1. tetragonal PbTiO3:N (N_O at a head-to-tail 90° DW, wall plane (101)), q = -1, defect at (x, y, z) = (0.5, 0.5, 0) in the nonpolar parent cell, 1 defect/89 Å² of DW: PBEsol on r²SCAN+rVV10 geometries (remark: not checked against measurements; the periodic cell distorts the wall's potential step; uncorrected for its images' field, which can attract the wall) binding energy of the defect to the domain wall, positive for attraction 0.006 eV, abs(ΔE) between the two domains 0.048 eV
2. La in place of Zr paired with a vacancy of O at the 180° domain wall on (100) in polar orthorhombic (Pca21) ZrO2, with the tetragonal pattern reversed and the polar layers in register, charge +1, defect at (0, 0, 0) and (-0.25, -0.25, 0.25) of the non-polar parent's cell, 3-fold O site, one defect per 51 Å² of wall: LDA on r²SCAN+rVV10 geometries (remark: not checked against measurements; a lower state, in which the wall leaves or distant rows reverse, isn't counted; the wall slides freely from some places; the wall is held partway through a step, so it depends on the defects' spacing; uncorrected for its images' field, which can attract the wall) binding energy of the defect to the domain wall, positive for attraction 0.927 eV